tetragonal Cs2GeCl5Br (space group I4mm), +0.8% uniaxial strain parallel to [110] / HISS / calculated smallest direct gap: 3.859 eV / energy relative to the unstrained cell: 0.071 meV/atom / uniaxial stress, positive in tension: 0.090 GPa
orthorhombic Al2ZrO5 (space group Cmcm), (001) plane strained biaxially by -0.5% / sX-LDA / calculated smallest direct gap: 6.488 eV